DFT results

Calculations on Gaᵢ in InGaZnO₄ in No. 10 (with its cations ordered, net spin 0 μB at charge +3 and 1 μB at charge +2, in a metastable form at charge +3) with HISS (remark: the same atoms are lower as another defect; one charge is never the lowest (negative U); from an extrapolated curve; such barriers missed their lab check, and real ones can be far lower) yield a classical electron trapping barrier from configuration-coordinate potential energy curves, defect charge +3 before capture of 0.04 eV, an electron capture barrier from Marcus theory (initial charge state +3) of 0.06 eV and a ΔE_b for h⁺ capture (Marcus), initial charge state +2 of 0.96 eV.

With DFT-r2SCAN, we obtain for S(O) in monoclinic HfO₂ in No. 14 (on the O site with 3 Hf neighbours at a mean 2.08 Å, net spin 0 μB at charge 0 and 1 μB at charge -1) (remark: one charge would lose its carrier to a band; from an extrapolated curve; such barriers missed their lab check, and real ones can be far lower) a classical electron trapping barrier from configuration-coordinate potential energy curves, defect charge 0 before capture of 0.17 eV and an electron capture barrier from Marcus theory (initial charge state 0) of 0.18 eV.

With HISS, we obtain for Hg on Ga's site in β-Ga2O3 in C2/m (on the Ga site with 6 O neighbours at a mean 2.00 Å, net spin 1 μB at charge 0 and 0 μB at charge -1) (remark: the host also self-traps holes; from an extrapolated curve; such barriers missed their lab check, and real ones can be far lower) a classical activation energy for hole capture at charge -1, from the CC diagram of 0.29 eV.

Calculations on Be(C) in 4H-SiC (on the quasi-cubic site of C, net spin 0 μB at charge +2 and 1 μB at charge +1, in a metastable form at charge +1) with DD-r2SCAN (remark: it has rearranged away from the named sites; one charge is never the lowest (negative U); from an extrapolated curve; such barriers missed their lab check, and real ones can be far lower) yield a classical electron trapping barrier from configuration-coordinate potential energy curves, defect charge +2 before capture of 1.63 eV.

Calculations on Feᵢ in beta-Si₃N₄ (net spin 2 μB at charge 0 and 3 μB at charge -1, in a metastable form at charge 0) with DFT-HSE06 (remark: a lower electronic state was found; from an extrapolated curve; such barriers missed their lab check, and real ones can be far lower) yield a classical activation energy for hole capture at charge -1, from the CC diagram of 1.26 eV.

Calculations on Ge on N's site in wurtzite GaN in P63mc (net spin 0 μB at charge +5 and 1 μB at charge +4, in a metastable form at charge +5) with DFT-HSE06 (remark: it has rearranged away from the named sites; the same atoms are lower as another defect; one charge is never the lowest (negative U); an unsure charge correction; one charge would lose its carrier to a band; such barriers missed their lab check, and real ones can be far lower) yield a classical activation energy for hole capture at charge +4, from the CC diagram of 0.18 eV and a ΔE_b for h⁺ capture (Marcus), initial charge state +4 of 0.17 eV.

With DFT-HSE06, we obtain for Ca(Al) in alpha-Al₂O₃ in No. 167 (net spin 2 μB at charge +1 and 1 μB at charge 0) (remark: the carrier changes its orbital on the way; from an extrapolated curve; such barriers missed their lab check, and real ones can be far lower) a classical activation energy for hole capture at charge 0, from the CC diagram of 0.07 eV and a ΔE_b for h⁺ capture (Marcus), initial charge state 0 of 0.09 eV.

Calculations on the V(Si)-Liᵢ associate in Si-I (net spin 2 μB at charge +1 and 3 μB at charge 0) with DFT-r2SCAN (remark: the spin is unsure; such barriers missed their lab check, and real ones can be far lower) yield a classical activation energy for hole capture at charge 0, from the CC diagram of 0.04 eV.